Computed values

Sr2ZrGeO6 [Fm-3m] / r²SCAN / atomic volume: 12.4 A^3/atom